{"formula": "Zr3Mn2Si3", "sg": "Cmcm", "xc": "r²SCAN", "Zr 4d electron count per atom (filled states)": 3.2, "occupied Zr 4d band center relative to the Fermi level [eV]": -2.21, "Mn 3d electron count per atom (filled states)": 5.8, "occupied Mn 3d band center relative to the Fermi level [eV]": -2.65, "Si 3p electron count per atom (filled states)": 3.1, "occupied Si 3p band center relative to the Fermi level [eV]": -3.41}